Calculated properties

binary-encounter-Bethe (BEB) theory on G0W0 levels//ωB97X-D3(BJ) run on gaseous TeMe(OtBu), name: (tert-butoxo)(methyl)tellurium (remark: this method missed its lab check) finished: maximum of the total ionization cross section σ_ion(E) for electron collisions = 22.3 Å²
PBEsol run on adsorbate-free W(110), band of the bend of CH bonded to two C and Ru (the 6th highest in wavenumber of 6 such; 3 modes per cell) at the reacting site after the step RuCp2 → Ru(C5H5)* + C5H5*, 1.1 nm² per periodic cell (remark: such values missed their lab check in r2SCAN+rVV10; the product may have lower forms) finished: intensity-weighted mean harmonic frequency = 758 cm⁻¹
LAK with a full core hole on r2SCAN geometries run on amorphous 1:2:1 indium-gallium-zinc oxide, O atom (neighbours Ga at 1.77 Å (which has 3 O), Zn at 1.98 Å (4 O), In at 2.10 Å (5 O); 3.03 Å from the defect) at an O vacancy (charge 0; the missing O was bonded to 1 In and 2 Ga; nearest metals Ga at 1.6 Å, In at 1.9 Å, Ga at 2.4 Å, Zn at 2.8 Å and In at 3.6 Å), broadening width 1 eV, energies corrected to reproduce the experimental peak in ZnO (remark: such values missed their lab check; a learned potential made the glass) finished: oxygen K-edge XAS onset (0.25 Mb cross-section threshold) = 531.47 eV, E_centroid (O K-edge XAS, 528–548 eV) = 538.61 eV, oxygen K-edge absorption peak energy (1st of 3 peaks) = 532.7 eV, energy of the 2nd of 3 maxima in the oxygen K-edge X-ray absorption spectrum = 537.4 eV, O K-edge absorption peak energy (3rd of 3 peaks) = 540.3 eV
rev-vdW-DF2//r2SCAN+rVV10 run on (001)-oriented silicon with a chemisorbed hydrogen adlayer (2×1 reconstruction), reaction Ga(CH3)3(g) + H* → Ga(CH3)2* + CH4(g) (exchange with a surface group; the two bonds swap partners) at a surface Ge atom next to Ge, A_cell = 2.36 nm² (remark: not checked against measurements) finished: pre-reaction adsorption energy (negative = energetically favorable) = -0.43 eV, reaction energy with reactants and products at infinite separation = -1.15 eV, ΔE (separated reactants → adsorbed products, before desorption) = -1.31 eV, gaseous product desorption energy = 0.16 eV
transition-state theory on r2SCAN+rVV10 run on a single Pd adatom at an A step (with a square microfacet) of Au(111) (remark: this method missed its lab check on barriers; the prefactor is assumed, and may be tenfold off) finished: per-path rate constant for interlayer exchange down the step at 25 °C = 1.9e+09 s⁻¹, per-path rate constant for interlayer exchange down the step at 100 °C = 7.3e+09 s⁻¹, per-path rate constant for interlayer exchange down the step at 250 °C = 3.3e+10 s⁻¹
r²SCAN run on CuAu-I ordered InGaAs2 (P-4m2), Zn on Ga's site next to interstitial H, In and Ga in alternate (001) planes (the real alloy is mostly random), charge 0, atom: Zn with 3 As at 2.39 to 2.42 Å, part of the defect finished: Zn Bader charge q (ground state) = 0.56 e
transition-state theory on ωB97M-V//r2SCAN+rVV10 run on Ge(111) with every top Ge atom bearing a single F, etch step (*Ge)3GeF + H2O(g) + H2O(g) → (*Ge)3Ge(OH) + HF(g) + H2O(g) (H2O replacing F, with a second H2O as the proton's relay), 1.25 nm² slab cell (remark: r2SCAN+rVV10 missed its lab check on barriers; the products lie above the transition state) finished: lg(k/s⁻¹) at 25 °C, reactant already adsorbed = 10.5, lg(k/s⁻¹) at 250 °C, reactant already adsorbed = 11.5, lg(k/s⁻¹) at 600 °C, reactant already adsorbed = 12.0
rev-vdW-DF2 run on decomposition of surface-bound CH3OH to surface-bound CH2OH and hydrogen adatom on Ir(100) finished: stretched C-H bond length in the TS geometry (bond breaking) = 1.38 angstrom, ν_imag of the transition state (magnitude, slab frozen) = 724 cm⁻¹, Bader charge on the adsorbate in the transition state (net) = 0.08 e, ZPVE correction to the forward barrier height = -0.15 eV
HSE06 on r2SCAN geometries run on amorphous Ga-Zn-O with Ga:Zn = 1:5, H atom (neighbours Ga at 1.62 Å (which has 3 O), Zn at 1.90 Å (3 O); nearest O at 2.74 and 2.78 Å) at an O vacancy holding two H (charge +2; as one H on metal and a hydroxyl; the missing O was bonded to 2 Ga and 1 Zn; nearest metals Ga at 1.7 Å, Zn at 2.0 Å, Ga at 2.9 Å, Zn at 3.0 Å and Ga at 3.3 Å) (remark: such values missed their lab check, which had only other elements; a learned potential made the glass) finished: ²H NMR quadrupolar coupling parameter C_Q = 0.063 MHz, asymmetry parameter of the nuclear quadrupole interaction = 0.33
DD-PBE0 on HSE06 geometries run on monoclinic hafnium dioxide, Pd substitutional on Hf, charge +2, spin 1, about C1 symmetry, nucleus: Hf with 7 O at 2.02 to 2.28 Å, 4.11 Å from the atom with the most spin (remark: hardly checked against measurements for such a metal; the isotropic part lacks core polarization) finished: ¹⁷⁷Hf isotropic hyperfine parameter a_iso = -9.27 MHz, ¹⁷⁷Hf anisotropic hyperfine parameter b (A∥ = a + 2b) = -0.30 MHz
DD-PBE0 on HSE06 geometries run on c-elemental silicon, complex formed by substitutional Bi and substitutional Te, charge 0, spin 1/2, about C3v symmetry, nucleus: Si with 4 Si at 2.34 to 2.36 Å, 5.74 Å from the atom with the most spin, mean of 3 alike (remark: probably depends on the cell's size) finished: Voronoi spin population of the atom = 0.005 electrons
r2SCAN+rVV10 with PBEsol's Born charges and ε∞ run on perovskite BaZrO3 with 2 Nd for Ba and 1 Ba vacancy in 8 formula units, lowest arrangement found, stress-free, space group Pmm2, pseudocubic axes a ≤ b ≤ c, single domain at 0 K and fixed strain (remark: this method missed its lab check; the cell is polar, so this may be a frozen ferroelectric's response) finished: mean static relative permittivity = 35.7, static dielectric constant along a = 32.8, static dielectric constant along b = 33.3, static ε_r along c = 41.1